First-principles data

Within DD-PBE0 on HSE06 geometries, a Ti-on-B substitution in BN (F-43m) (charge -1, spin 1, about Td symmetry, nucleus: B with 4 N at 1.49 to 1.59 Å, 2.61 Å from the atom with the most spin, mean of 12 alike) is found to have an isotropic ¹¹B hyperfine coupling a of 7.03 MHz, an axial ¹¹B hyperfine coupling b (A∥ = a + 2b) of 1.08 MHz, a quadrupole coupling eQVzz/h of ¹¹B of -0.66 MHz and a net spin on the atom (in its Voronoi cell) of 0.013 electrons.